DFT results

| formula | system | functional | remark | result |
|---|---|---|---|---|
| InGaZnO$_{4}$ in the amorphous phase | Ga atom (bonded to 4 O; 1.70 Å from the defect) at an O vacancy (charge 0; the missing O was bonded to 2 Ga and 1 Zn; nearest metals Ga at 1.6 Å, Zn at 1.6 Å, Ga at 1.7 Å, Zn at 3.1 Å and In at 3.3 Å) | r²SCAN | not checked against measurements; a learned potential made the glass; with the core hole its sign may differ | initial-state Ga 1s core-level shift (CLS) from the mean Ga binding energy in the defect-free film 0.55 eV; Ga 1s binding energy shift in the initial-state approximation, relative to the same atom without the defect 0.46 eV |
| amorphous InGaZnO_x (In/Ga/Zn molar ratio 1/3/2) | Ga atom (bonded to 4 O; 3.69 Å from the defect) at an O vacancy holding one H (charge +1; as H on metal; the missing O was bonded to 2 Ga and 1 Zn; nearest metals Ga at 1.9 Å, Zn at 1.9 Å, Ga at 2.4 Å, Ga at 3.7 Å and Zn at 3.9 Å) | r²SCAN | not checked against measurements; a learned potential made the glass; without the cell's charged background, about 0.2 eV higher per unit of positive charge; with the core hole its sign may differ | initial-state Ga 1s core-level shift (CLS) from the mean Ga binding energy in the defect-free film 0.14 eV; Ga 1s binding energy shift in the initial-state approximation, relative to the same atom without the defect 0.29 eV |
| Ga$_{2}$O$_{3}$ in the amorphous phase | Ga atom (bonded to 4 O; 3.25 Å from the defect) at an O vacancy holding one H (charge -1; as H on metal; the missing O was bonded to 3 Ga; nearest metals Ga at 1.3 Å, Ga at 1.8 Å, Ga at 2.5 Å, Ga at 3.0 Å and Ga at 3.1 Å) | r²SCAN | not checked against measurements; a learned potential made the glass; metals trap two of the electrons, and in HSE06 such forms are almost never as stable as charge +1; without the cell's charged background, about 0.2 eV higher per unit of positive charge; with the core hole its sign may differ | initial-state Ga 1s core-level shift (CLS) from the mean Ga binding energy in the defect-free film -0.01 eV; Ga 1s binding energy shift in the initial-state approximation, relative to the same atom without the defect -0.03 eV |
| amorphous In-Ga oxide (In:Ga = 1:5) | Ga atom (bonded to 4 O; to 5 O without the defect; 2.53 Å from the defect) at an O vacancy (charge 0; the missing O was bonded to 2 In and 2 Ga; nearest metals In at 2.0 Å, In at 2.0 Å, Ga at 2.1 Å, Ga at 2.5 Å and Ga at 3.1 Å) | r²SCAN | not checked against measurements; a learned potential made the glass; with the core hole its sign may differ | initial-state Ga 1s core-level shift (CLS) from the mean Ga binding energy in the defect-free film 0.17 eV; Ga 1s binding energy shift in the initial-state approximation, relative to the same atom without the defect 0.20 eV |
| amorphous Ga-Zn oxide (Ga:Zn = 1:5) | Ga atom (bonded to 4 O; 3.36 Å from the defect) at interstitial H (charge -1; as H on metal; nearest metals Zn at 1.7 Å, Zn at 1.8 Å, Zn at 2.6 Å, Zn at 3.3 Å and Zn at 3.3 Å) | r²SCAN | not checked against measurements; a learned potential made the glass; usually not the lowest form at this charge; without the cell's charged background, about 0.2 eV higher per unit of positive charge; with the core hole its sign may differ | initial-state Ga 1s core-level shift (CLS) from the mean Ga binding energy in the defect-free film 0.00 eV; Ga 1s binding energy shift in the initial-state approximation, relative to the same atom without the defect 0.02 eV |
| amorphous In-Ga oxide (In:Ga = 1:1) | Ga atom (bonded to 6 O; 3.72 Å from the defect) at an O vacancy holding one H (charge -1; as H on metal; the missing O was bonded to 1 In and 2 Ga; nearest metals In at 1.5 Å, Ga at 1.7 Å, Ga at 2.7 Å, Ga at 3.5 Å and In at 3.7 Å) | r²SCAN | not checked against measurements; a learned potential made the glass; metals trap two of the electrons, and in HSE06 such forms are almost never as stable as charge +1; without the cell's charged background, about 0.2 eV higher per unit of positive charge; with the core hole its sign may differ | initial-state Ga 1s core-level shift (CLS) from the mean Ga binding energy in the defect-free film -0.10 eV; Ga 1s binding energy shift in the initial-state approximation, relative to the same atom without the defect 0.18 eV |
| amorphous indium gallium oxide with an atomic In:Ga ratio of 3:1 | Ga atom (neighbours O at 1.81, 1.85, 1.86 and 1.86 Å; nearest metal Ga at 3.15 Å; 3.82 Å from the defect) at an O vacancy (charge +2; the missing O was bonded to 3 In and 1 Ga; nearest metals In at 2.4 Å, In at 2.4 Å, In at 2.7 Å, Ga at 3.0 Å and Ga at 3.5 Å) | r²SCAN | not checked against measurements; a learned potential made the glass; includes a lasting rearrangement of the glass; without the cell's charged background, about 0.2 eV higher per unit of positive charge; with the core hole its sign may differ | initial-state Ga 1s core-level shift (CLS) from the mean Ga binding energy in the defect-free film -0.61 eV; Ga 1s binding energy shift in the initial-state approximation, relative to the same atom without the defect -0.40 eV |
| amorphous InGaZnO_x (In/Ga/Zn molar ratio 1/1/4) | Ga atom (bonded to 4 O; 3.95 Å from the defect) at interstitial H (charge -1; as a hydroxyl; nearest metals Ga at 2.5 Å, Zn at 2.6 Å, Zn at 2.6 Å, In at 2.6 Å and Zn at 2.7 Å) | r²SCAN | not checked against measurements; a learned potential made the glass; it may ionize in a larger cell; metals trap two of the electrons, and in HSE06 such forms are almost never as stable as charge +1; without the cell's charged background, about 0.2 eV higher per unit of positive charge; with the core hole its sign may differ | initial-state Ga 1s core-level shift (CLS) from the mean Ga binding energy in the defect-free film -0.21 eV; Ga 1s binding energy shift in the initial-state approximation, relative to the same atom without the defect -0.10 eV |
| amorphous InGaZnO_x (In/Ga/Zn molar ratio 3/1/1) | Ga atom (neighbours O at 1.84, 1.86, 1.91, 1.99 and 2.13 Å; nearest metal Ga at 2.95 Å), defect-free quenched configuration #1 | r²SCAN | not checked against measurements; a learned potential made the glass | initial-state Ga 1s core-level shift (CLS) from the mean Ga binding energy in the defect-free film -0.19 eV |
| amorphous InGaZnO_x (In/Ga/Zn molar ratio 1/2/1) | Ga atom (with a share of the trapped electrons; neighbours O at 1.90, 1.99, 2.00 and 2.20 Å; nearest metal Zn at 2.45 Å; 2.6 Å from the defect) at interstitial H (charge -1; as a hydroxyl; nearest metals Ga at 2.5 Å, Ga at 2.6 Å, Ga at 2.6 Å, Ga at 2.6 Å and In at 2.6 Å) | r²SCAN | not checked against measurements; a learned potential made the glass; metals trap two of the electrons, and in HSE06 such forms are almost never as stable as charge +1; without the cell's charged background, about 0.2 eV higher per unit of positive charge; with the core hole its sign may differ | initial-state Ga 1s core-level shift (CLS) from the mean Ga binding energy in the defect-free film -0.34 eV; Ga 1s binding energy shift in the initial-state approximation, relative to the same atom without the defect -0.23 eV |
| amorphous InGaZnO_x (In/Ga/Zn molar ratio 2/1/1) | Ga atom (bonded to 4 O; 2.59 Å from the defect) at interstitial H (charge +1; as a hydroxyl; nearest metals In at 2.6 Å, Ga at 2.6 Å, In at 2.6 Å, Ga at 2.6 Å and In at 2.9 Å) | r²SCAN | not checked against measurements; a learned potential made the glass; includes a lasting rearrangement of the glass; without the cell's charged background, about 0.2 eV higher per unit of positive charge; with the core hole its sign may differ | initial-state Ga 1s core-level shift (CLS) from the mean Ga binding energy in the defect-free film 0.06 eV; Ga 1s binding energy shift in the initial-state approximation, relative to the same atom without the defect -0.01 eV |
| amorphous In-Ga-Zn oxide (In:Ga:Zn = 3:2:1) | Ga atom (bonded to 4 O; 2.81 Å from the defect) at an O vacancy holding one H (charge -1; as H on metal; the missing O was bonded to 2 In and 1 Zn; nearest metals In at 2.0 Å, Zn at 2.3 Å, In at 2.5 Å, Ga at 2.8 Å and Ga at 3.4 Å) | r²SCAN | not checked against measurements; a learned potential made the glass; it may ionize in a larger cell; metals trap two of the electrons, and in HSE06 such forms are almost never as stable as charge +1; without the cell's charged background, about 0.2 eV higher per unit of positive charge; with the core hole its sign may differ | initial-state Ga 1s core-level shift (CLS) from the mean Ga binding energy in the defect-free film 0.29 eV; Ga 1s binding energy shift in the initial-state approximation, relative to the same atom without the defect 0.13 eV |
| amorphous InGaZnO_x (In/Ga/Zn molar ratio 1/4/1) | Ga atom (bonded to 4 O; 2.92 Å from the defect) at an O vacancy (charge +2; the missing O was bonded to 1 In and 2 Ga; nearest metals Ga at 2.4 Å, In at 2.5 Å, Ga at 2.9 Å, Ga at 2.9 Å and Ga at 3.3 Å) | r²SCAN | not checked against measurements; a learned potential made the glass; without the cell's charged background, about 0.2 eV higher per unit of positive charge; with the core hole its sign may differ | initial-state Ga 1s core-level shift (CLS) from the mean Ga binding energy in the defect-free film 1.00 eV; Ga 1s binding energy shift in the initial-state approximation, relative to the same atom without the defect 0.80 eV |
| amorphous gallium zinc oxide with an atomic Ga:Zn ratio of 5:1 | Ga atom (bonded to 4 O; 3.85 Å from the defect) (the higher in shift of 2 such) at interstitial H (charge +1; as a hydroxyl; nearest metals Ga at 2.5 Å, Ga at 2.5 Å, Zn at 2.6 Å, Zn at 2.9 Å and Ga at 3.1 Å) | r²SCAN | not checked against measurements; a learned potential made the glass; without the cell's charged background, about 0.2 eV higher per unit of positive charge; with the core hole its sign may differ | initial-state Ga 1s core-level shift (CLS) from the mean Ga binding energy in the defect-free film -0.07 eV; Ga 1s binding energy shift in the initial-state approximation, relative to the same atom without the defect 0.18 eV |
| amorphous gallium zinc oxide with an atomic Ga:Zn ratio of 2:1 | Ga atom (bonded to 5 O; to 4 O without the defect; 3.83 Å from the defect) at an O vacancy holding one H (charge +1; as H on metal; the missing O was bonded to 2 Ga and 1 Zn; nearest metals Ga at 1.8 Å, Zn at 2.0 Å, Ga at 2.5 Å, Zn at 3.1 Å and Ga at 3.3 Å) | r²SCAN | not checked against measurements; a learned potential made the glass; without the cell's charged background, about 0.2 eV higher per unit of positive charge; with the core hole its sign may differ | initial-state Ga 1s core-level shift (CLS) from the mean Ga binding energy in the defect-free film -0.23 eV; Ga 1s binding energy shift in the initial-state approximation, relative to the same atom without the defect -0.05 eV |
| amorphous InGaZnO_x (In/Ga/Zn molar ratio 4/1/1) | Ga atom (bonded to 4 O; 3.66 Å from the defect) at interstitial H (charge -1; as H on metal; nearest metals Zn at 1.7 Å, Ga at 1.7 Å, Zn at 2.3 Å, Zn at 2.7 Å and Ga at 3.1 Å) | r²SCAN | not checked against measurements; a learned potential made the glass; usually not the lowest form at this charge; without the cell's charged background, about 0.2 eV higher per unit of positive charge; with the core hole its sign may differ | initial-state Ga 1s core-level shift (CLS) from the mean Ga binding energy in the defect-free film 0.20 eV; Ga 1s binding energy shift in the initial-state approximation, relative to the same atom without the defect -0.16 eV |